| crystal | space group | system | functional | remark | average volume per atom [Å³/atom] |
|---|---|---|---|---|---|
| PdPtZn$_{10}$ | C2/m, #12 | - | PET-OMAD-S (machine-learned potential) | - | 13.8 |
| NaGeP | P3m1 | - | r2SCAN | - | 21.6 |
| CoNiGeSi | Pmc2$_1$, #26 | - | r2SCAN | - | 12.4 |
| Sr$_2$PdPtAs$_2$ | Pc, #7 | - | r²SCAN+D3(BJ)-ATM | - | 23.0 |
| BaSiCl$_4$F$_2$ | I4/mmm, #139 | - | MS-PBEl | - | 30.6 |
| Mg2Pb4TeSSe4 | C2/m | - | mBEEF | - | 26.8 |
| Cd$_3$SSe$_2$ | P31m, #157 | - | HSE06 | - | 27.8 |
| ZrPdGeSi | Pmn21 | - | PET-MAD-S 1.6 (machine-learned potential) | - | 16.3 |
| In$_2$Sb$_2$TeSe$_5$ | Pm, #6 | - | HSE06+D3(BJ) | - | 25.8 |
| TaNb$_2$Ti$_2$N$_5$ | P3m1, #156 | - | r2SCAN | - | 10.4 |
| Sn$_2$AsSe | R$\bar{3}$m, #166 | - | r2SCAN | - | 25.2 |
| Li2HgSiSe4 | I-4 | - | r²SCAN50 | - | 23.7 |
| LuScV$_2$O$_8$ | I$\bar{4}$m2, #119 | - | r2SCAN | - | 12.2 |
| NaAgS | Cmme, #67 | - | PET-MAD-S 1.6+D3(BJ) (machine-learned potential) | doubtful: it relaxed to a cell whose proportions differ from the given one's by over 8% | 23.1 |
| OsAl2 | I4/mmm | - | LAK | - | 13.9 |
| BeZn$_4$S$_3$Te$_2$ | R3m, #160 | +2% biaxial strain in the (10-10) plane | PET-OMat-S (machine-learned potential) | - | 23.1 |